First-principles data

freestanding AlN thin film with (10-10) orientation and 6 cation layers derived from the wurtzite structure (P63mc), 3×2 cell, bare, doped with 1 Lu for Al per 92 Å² cell, dopants in the middle layers by r2SCAN on r2SCAN+rVV10 geometries (remark: not checked against measurements) → solution energy (taking up rock-salt LuN and giving off wurtzite AlN) 1.681 eV per Lu, magnitude of the change on doping in the vacuum-level step 0.07 eV
substrate-free HfO2 film 6 cation layers thick, cut parallel to the (001) plane of the monoclinic P21/c crystal, 2×1 cell, bare, doped with 2 Lu for Hf and 1 O vacancy per 53 Å² cell, dopants in the middle layers by r2SCAN+rVV10 (remark: not checked against measurements) → solution energy (taking up bixbyite Lu2O3 and giving off monoclinic HfO2) 0.823 eV per Lu, magnitude of the change on doping in the vacuum-level step 0.19 eV